compound & system & method & remark & result \\
\hline
gas-phase electron-impact dissociative ionization e + TiCl$_{4}$(CO) → TiCl$_{4}$⁺ + CO + 2e & - & r²SCAN-D4//ωB97X-D3(BJ) & not checked against measurements & reaction threshold energy from thermochemistry at 0 K 11.14 eV \\
fluorinated α-Al$_{2}$O$_{3}$(0001) surface bearing 15.3 bridging F/nm², after 4.4 O/nm² were each substituted by 2 F & in-plane supercell area: 1.37 nm2 & r²SCAN+rVV10 & a rebuilt layer, which a real surface needn't reach & number of back bonds broken in the simulation cell 3 \\